Calculated properties

When Mg2PbCl6 in P-31m (+1.5% isotropic strain within the (0001) plane) is calculated with r2SCAN, the energy relative to the unstrained structure is 2.012 meV/atom and the average in-plane normal stress (+ tensile, − compressive) is 0.944 GPa.

We ran MACE-MPA-0 (machine-learned potential) on Fe3GaSn2 in P6/mmm (remark: not the ground state; without LO-TO splitting) and found that its highest phonon wavenumber at q = 0 (without LO–TO splitting) is 216 cm⁻¹.

We ran r²SCAN+D3(BJ) on ZrSnSe4 in P2/m (constrained to the ZrPtSe4 lattice) and found that its mean nearest-neighbor separation is 2.661 Å and its average nearest-neighbor distance at the 6-coordinate Sn site is 2.679 Å.

We ran r2SCAN on InGa3Al3As7 in R3m and found that its atomic volume is 24 A^3/atom.

We ran r2SCAN on Co2Fe2PtNi3 in I4mm and found that its electronic density of states near the Fermi level (within about 0.2 eV) is 0.699 states/eV per atom, its spin polarization around the Fermi energy is -59.73 % and its maximum local spin moment is 3.030 μB.

When C4H6N2O4 in P-1 (at 2 GPa) is calculated with r²SCAN+D3(BJ)-ATM, the average electron effective mass is 4.42 mₑ.

When CsHgAlCl6 in P312 is calculated with TASK (remark: doubtful), the orientationally averaged effective hole mass (harmonic average) is 6.092 mₑ.

When C6H4N2O in P21/c (at 2 GPa) is calculated with HSE06+D3, the theoretical band gap is 3.4 eV.

When ordered Ge2ZnO2Br1.5Cl0.5 in P1 is calculated with HSE06, the theoretical band gap is 3.3 eV.

When RuCo2CuAl4 in I4/mmm is calculated with PET-OMat-S (machine-learned potential), the formation energy per atom is -0.5 eV/atom.

When Zr2Mo3WO16 in P1 (-0.5% biaxial strain in the (001) plane) is calculated with HSE06, the theoretical smallest valence-to-conduction band gap at the same k-point is 4.473 eV.

We ran r2SCAN on Ag2ScAsSe4 in Imma and found that its formation energy per atom is -0.7 eV/atom.

We ran HSE06+BSE on CH6F6N3Sb in R-3m and found that its ground-state direct-exciton binding energy is 1.327 eV and its n_BSE(589 nm) is 1.568.

We ran r²SCAN+D4 on C7H5NS5 in P-1 (uniaxial [100] strain of -1.5%, laterally clamped) and found that its orientationally averaged effective hole mass (harmonic average) is 1.461 mₑ.

We ran QSGW on aluminum orthoniobate in Cmcm (constrained to the AlVO4 lattice) and found that its theoretical smallest valence-to-conduction band gap at the same k-point is 6.781 eV.

When Hf2IrGa3 in R-3m is calculated with HSE06, the theoretical band gap is 0.0 eV.